DFT-r2SCAN run on Sn3NiSr2 in No. 69 finished: ρλ figure of merit along the worst transport axis = 48.4 ×10⁻¹⁶ Ω m²
DFT-r2SCAN run on Mg3S2O10H2 in No. 96 finished: absolute value of the nuclear quadrupole coupling constant of sulfur = 2.50 MHz, highest nuclear quadrupole resonance frequency of sulfur = 1.39 MHz
DFT-r2SCAN run on NpPd2K2S4 in No. 12 finished: magnetic moment = 0.00 μ_B/atom
r²SCAN+rVV10 run on C11H14N2OS in No. 2 finished: 44 component of the elastic stiffness tensor in Voigt notation = 10.6 GPa, 55 component of the elastic stiffness tensor in Voigt notation = 6.8 GPa, 66 component of the elastic stiffness tensor in Voigt notation = 4.7 GPa, 14 component of the elastic stiffness tensor in Voigt notation = 1.0 GPa, 15 component of the elastic stiffness tensor in Voigt notation = 3.1 GPa, 16 component of the elastic stiffness tensor in Voigt notation = -1.0 GPa